Computed values

TiTa2NbO8(010) slab [Imm2, #44], 6.9 Å thick film / PBEsol / E_surf 0.88 J/m²
In2Ga2Se3Te [R3m, #160], point defect Te_Se^{0} (site 3 of 3), 32-atom host supercell, chemical potentials taken from the elemental phases / PBE+D3 (remark: doubtful: it includes the strain energy of another functional's geometry) / defect formation enthalpy ΔHf 0.51 eV
trihafnium tetranitride [I-43d, #220], point defect v_N^{0}, supercell of 28 atoms, under nitrogen-rich conditions / PBEsol / defect formation enthalpy ΔHf 4.44 eV
CrZrN2(110) slab [P4/mmm, #123], 4.4 Å thick film / PBEsol / total magnetic moment per atom 0.62 μB per atom
CuAu-I ordered InGaAs2, point defect Ge_Ga, 25% Ge doping, +1.5% biaxial strain in the (001) plane / PBE / lattice parameter a 4.277 Å / unit-cell edge length c 5.962 Å / doped-site bond distance d_avg, averaged over the 4 nearest neighbours 2.574 Å / volume change per atom 0.976 %
beta-nickel monoaluminide / PBEsol / lattice parameter a 2.862 Å; vs experiment: a = 2.887 Å (B2)
TiTaRu2Al2 [Pmm2, #25], point defect Co_Ru (next to 4 Al and 4 Ti), x_Co = 12.5% / PBE / density of states N(E) averaged over approximately EF ± 0.4 eV 0.562 states/eV per atom
W [Im-3m], (110) surface, 11.2 Å film / PBE (remark: doubtful: it includes the strain energy of another functional's geometry) / E_surf 3.37 J/m²; vs experiment: W (Im-3m): mean surface energy = 2.8 J/m² (crystal-vapor)
Mg4Al3In [R-3m, #166] / PET-MAD-S 1.6 (machine-learned potential) / B0 51 GPa
CsI3 [Pnma], (001) surface, 5.0 Å film / LDA (remark: doubtful: it includes the strain energy of another functional's geometry) / E_surf 0.14 J/m²
AuCrO2(11-20) slab [R-3m, #166], 6.1 Å thick film / PBE / maximum local spin moment 2.693 Bohr magnetons
KHgAs(11-20) slab [P63/mmc, #194], 6.8 Å thick film / PBE+D3 (remark: doubtful: it includes the strain energy of another functional's geometry) / E_surf 0.50 J/m²
MgZn2Te3 [P-4m2, #115], point defect v_Zn^{0} (site 1 of 2), 24-atom host supercell, chemical potentials taken from the elemental phases / PET-OMat-S (machine-learned potential) / defect formation enthalpy ΔHf 2.38 eV
W2MoS6, point defect Mo_S^{0} (next to 2 Mo and 1 W) in a sheet, supercell of 27 atoms / PBEsol0 (remark: doubtful) / electron affinity χ 4.20 eV
CsInTe3(010) slab [P21/c, #14], 19.9 Å thick film / LDA (remark: doubtful: it includes the strain energy of another functional's geometry) / E_surf 0.16 J/m²
ZrTiN2 [P-6m2] / vdW-DF-cx / density of states N(E) averaged over approximately EF ± 0.2 eV 0.271 states/eV per atom